Simulation summary

According to DFT-PBE, neutral Te_S (site 4 of 4) in monoclinic ordered Cd₀.₂Zn₀.₈S₀.₈Te₀.₂ (Cm, #8) (30-atom cell) has a computed widest DOS gap near the Fermi level EF of 0.223 eV and a computed E_gap (HOMO-LUMO) of 0.223 eV. As measured, undoped SiC (4H, P63mc) has a band gap of 3.3 eV (indirect). According to PBE0, neutral C_Si (site 1 of 2) in 4H-carborundum (P6₃mc, #186) (32-atom cell) has a computed widest DOS gap near the Fermi level EF of 3.735 eV and a computed E_gap (HOMO-LUMO) of 3.735 eV. According to DFT-PBE, Br substituting for Cl (next to 4 Bi, 4 Cl, 4 F and 1 Na) in NaBiF2Cl2 (P4mm) (1 in 8) has a computed widest DOS gap near the Fermi level EF of 2.615 eV and a computed E_gap (HOMO-LUMO) of 2.615 eV. At the HSE06@PBE level, Cl substituting for Te (site 2 of 2) in K9Te3H2F (P-3m1) (1 in 6) shows a computed widest DOS gap near the Fermi level EF of 2.303 eV, a computed E_gap (HOMO-LUMO) of 0.987 eV, a net spin magnetic moment per cell of 1 Bohr magnetons and a maximum local spin moment of 0.017 Bohr magnetons.